Calculated properties

Calculations on half-Heusler ZrRuTe (uniaxial [111] strain of +1.6%) with DFT-HSE06 yield a calculated band gap of 1.81 eV.

Calculations on GaAl2P3 [Imm2] (at 4 GPa) with PBE0 yield a calculated smallest direct gap of 3.260 eV.

With DFT (LDA), we obtain for CoPt8 [I4/mmm] a density of states within about 0.2 eV of the Fermi level of 1.489 states/eV per atom, a spin polarisation near the Fermi level of -34.61 % and a largest spin moment on one atom of 2.013 μB.

Calculations on RbK2P [Fm-3m] with BEEF-vdW yield a calculated smallest direct gap of 0.823 eV.

Calculations on InGaTe3 [Cmc21] with r2SCAN+D3(BJ) yield a lattice constant a of 4.234 Å, a lattice constant b of 21.86 Å, a lattice constant c of 6.961 Å, a density of 5.848 g/cm³, a mean distance to the nearest neighbour of 2.674 Å and a mean distance from Te to its 2 nearest neighbours of 2.743 Å.

Calculations on Cs2RbMg3H9 [R-3m] (-3% uniaxial strain along [11-20], other dimensions held) with DFT-r2SCAN yield an energy relative to the unstrained cell of 2.500 meV/atom and a uniaxial stress, positive in tension of -1.707 GPa.

With DFT-PBEsol, we obtain for RuIr3 [Fmmm] a density of states within about 0.4 eV of the Fermi level of 0.922 states/eV per atom.

With DFT-r2SCAN, we obtain for Li3TaO4 [C2/m] ((001) biaxial strain, ε = -2%) a longest distance from O to its first shell of neighbours of 2.284 Å and a strain normal to the (001) plane of 0.978 %.

With DFT-PBEsol, we obtain for BaZrSe3 [Pm-3m] a volume of 28.1 Å³ per atom.

Calculations on WPtGe [P4/nmm] with DFT-r2SCAN yield a density of 15.39 g/cm³, a mean distance to the nearest neighbour of 2.762 Å, a lattice constant a of 2.800 Å, a lattice constant c of 12.43 Å and a mean distance from the Ge site to its 12 nearest neighbours of 2.923 Å.

With GAM, we obtain for ordered Hg0.5Zn0.5SnSb2 [I-4] a formation energy of 0.03 eV per atom.

Calculations on Ta2CrIr [P4/mmm] ((001) biaxial strain, ε = -2.4%) with PET-OMAD-S (machine-learned potential) yield a volume of 14.9 Å³ per atom.

Calculations on PbGe2Si5 [Pmm2] with DFT (LDA) yield a volume of 22.6 Å³ per atom.

With MACE-MPA-0 (machine-learned potential), we obtain for K2ZrRuO6 [Fm-3m] a shear modulus (Hill average) of 74.74 GPa, a Young's modulus (Hill average) of 190.7 GPa, an elastic constant C11 of 290.8 GPa, an elastic constant C12 of 67.17 GPa, an elastic constant C44 of 56.78 GPa and a Poisson's ratio (Hill average) of 0.276.

Calculations on Ga3BP3Sb [Amm2] with DFT-r2SCAN (remark: without LO-TO splitting) yield a highest zone-center phonon of 606 cm⁻¹.

With DFT-PBEsol, we obtain for MgHgGe2As4 [I-4] (+2.4% uniaxial strain along [001], other dimensions held) (remark: without LO-TO splitting) a highest zone-center phonon of 281 cm⁻¹.

With MACE-MPA-0 (machine-learned potential), we obtain for CaNi2PdZn2 [P-3m1] a lowest optical phonon at the zone centre (negative if imaginary) of 84.08 cm⁻¹.

Calculations on Z-phase TaCrN with MACE-MPA-0 (machine-learned potential) yield a volume of 11.2 Å³ per atom.

With SOGGA11, we obtain for ScTi2N [Cmmm] a volume of 15.6 Å³ per atom.

With DFT-r2SCAN, we obtain for Cu2HgSiSe2Te2 [C2] (remark: without LO-TO splitting) a highest zone-center phonon of 383 cm⁻¹.

With DFT-PBEsol, we obtain for α-Ta an electron-phonon coupling constant λ of 0.946 and an electrons' mean free path at 300 K of 3.669 nm. Measurements on it find an electron–phonon coupling constant of 0.65.

With DFT-PBEsol, we obtain for Ti6Ga2N [P-3m1] (remark: without LO-TO splitting) a highest zone-center phonon of 597 cm⁻¹.

With DD-RSH-CAM, we obtain for CaO ((111)-plane biaxial strain: +1.6%, cell clamped out of plane) a calculated band gap of 7.13 eV. Experiment gives unstrained CaO (Fm-3m) a band gap of 6.9 eV (direct, optical).

With optB88-vdW, we obtain for Tl2AsBi [I-42d] a density of states within about 0.2 eV of the Fermi level of 0.192 states/eV per atom.